DFT results

| compound | case | theory | remark | total IR int. of their str. modes (before step, out-of-plane E-field) [km/mol] |
|---|---|---|---|---|
| hydroxylated α-Al2O3(0001), with 15.3 bridging OH per nm² | those unreacted O-H bonds that were held in place (15 per cell) around the step O-H* + MoCl5 → O-MoCl4* + HCl, 1.4 nm² cell | finite-field PBEsol | not checked against measurements; each bond is taken as a local mode | 85 |